Simulation summary

CoPt4Pd in P4/mmm; r²SCAN; unit cell dimension a: 2.737 Å; unit-cell parameter c: 11.71 Å; mass per unit volume: 17.90 g/cc; avg. NN distance rNN: 2.683 Å; shortest interatomic distance: 2.630 Å
Ca3MgN in Pm-3m, Bi substituting for Mg, 1 in 8; TM; electronic density of states near the Fermi level (within about 0.4 eV): 0.671 states/eV per atom
Cs2PbCl2Br2 in I4/mmm, No. 139, (100) facet, 14.0 Å film; r²SCAN; calculated Eg: 3.18 eV
AgAlS2 in Pna21, No. 33, (010) facet, 15.7 Å film; GGA-PBEsol; surface energy γ: 0.49 J m-2
SrCaSi4 in P-3m1, No. 164; r²SCAN; volume per atom: 22.5 Å³ per atom
Ti2Cl3I3 in Amm2, neutral Xe interstitial, 32-atom cell, from the pure elements; SevenNet-0 (machine-learned potential) (remark: doubtful: it includes the strain energy of another functional's geometry); ΔEf: 1.88 eV
Pb3SnSe2Te2 in P1; GGA-PBEsol; unit cell dimension a: 4.404 Å; b-axis length: 7.616 Å; unit-cell parameter c: 7.659 Å
VSe2 in R3m, No. 160, nanosheet, 2 layers; r2SCAN+rVV10 (remark: doubtful); ionization potential: 5.54 eV
NiAuSnSb in P3m1, No. 156, (11-20) facet, 6.2 Å film; r²SCAN; workfunction: 4.67 eV
NaBeAs in P63/mmc, neutral As vacancy, 54-atom cell, from the pure elements; r2SCAN+D3(BJ) (remark: doubtful: it includes the strain energy of another functional's geometry); ΔEf: 5.21 eV
Pb3CdS2Se2 in R3m, No. 160, P_{S} (next to 3 Cd and 3 Pb), 1 in 8; revTPSS; calculated widest gap in the density of states around EF: 0.544 eV; calculated gap between the highest occupied and lowest unoccupied levels: 0.000 eV
MgCdHgTe3 in P-4m2, No. 115, vanadium replacing Cd, 1 in 4; HSE06; calculated widest gap in the density of states around EF: 0.737 eV; calculated gap between the highest occupied and lowest unoccupied levels: 0.737 eV; total spin moment per cell: 3 μ_B; maximum spin magnetic moment on a single atom: 2.610 μ_B